DFT results

* K$_{3}$AsSe$_{3}$ (P2$_{1}$3, #198): r²SCAN+rVV10 lattice thermal conductivity κ$_{a}$ at 300 K from r2SCAN BTE calculations 0.35 W/(m·K), κ$_{lat}$,b (300 K, BTE, r2SCAN) 0.35 W/(m·K), c-axis lattice thermal conductivity at 300 K from the Boltzmann transport equation with r2SCAN 0.35 W/(m·K), phonon MFP at 50% of cumulative κ$_{L}$ at 300 K from the Boltzmann transport equation with r2SCAN 10.7 nm, isotropic average of the lattice thermal conductivity tensor at 300 K without isotopic disorder (phonon Boltzmann equation, r2SCAN meta-GGA) 0.35 W/(m·K), four-phonon scattering fraction for heat-carrying modes at 300 K from the Boltzmann transport equation with r2SCAN 11.6 %
* La$_{2}$Ti$_{2}$O$_{7}$ (lanthanum dititanate) (P2$_{1}$, #4): r²SCAN lattice thermal conductivity κ$_{a}$ at 300 K from r2SCAN BTE calculations 2.38 W/(m·K), κ$_{lat}$,b (300 K, BTE, r2SCAN) 2.17 W/(m·K), c-axis lattice thermal conductivity at 300 K from the Boltzmann transport equation with r2SCAN 1.09 W/(m·K), phonon MFP at 50% of cumulative κ$_{L}$ at 300 K from the Boltzmann transport equation with r2SCAN 8.5 nm, isotropic average of the lattice thermal conductivity tensor at 300 K without isotopic disorder (phonon Boltzmann equation, r2SCAN meta-GGA) 1.87 W/(m·K), four-phonon scattering fraction for heat-carrying modes at 300 K from the Boltzmann transport equation with r2SCAN 10.5 %